First-principles data

We ran DD-PBE0 on HSE06 geometries on manganese on a lattice site in silicon-I (charge -1, spin 2, about Cs symmetry, nucleus: Si with 3 Si at 2.33 Å and 1 Mn at 2.43 Å, 2.43 Å from the atom with the most spin) (remark: may be spin-contaminated) and found that its Voronoi spin population of the atom is 0.038 electrons.